TlI-type AgCl in #63 | HSE06 hybrid DFT | computed electronic band gap: 1.86 eV; vs lab value: AgCl (NaCl-type, Fm-3m): band gap 3.25 eV (single crystal, indirect, optical absorption)
TlGaO2 in #46 | r2SCANh | computed electronic band gap: 3.36 eV
Ca3Ru2Tc2O12 in #1 | r2SCAN meta-GGA | computed electronic band gap: 0.09 eV
BeB2S4 in #121 | HSEsol | computed electronic band gap: 2.50 eV